Calculated properties

We ran DFT (r2SCAN) on HfZrTi₃N₅ [I4mm, #107] and found that its a is 3.104 Å and its unit-cell parameter c is 21.93 Å.

We ran DFT-PBEsol on a (100)-oriented surface of FePdNi₄ [C2/m, #12] (3.8 Å thick layer) and found that its surface formation energy is 2.54 J m⁻².

We ran vdW-DF3-opt2 on Ca₂NbN₃ [C2/c, #15] (remark: doubtful: it includes the strain energy of another functional's geometry) and found that its heat of formation is -1.40 eV atom⁻¹.

We ran DFT (r2SCAN) on V₃Pd₆CuAg₂ [Cmmm, #65] and found that its heat of formation is -0.17 eV atom⁻¹.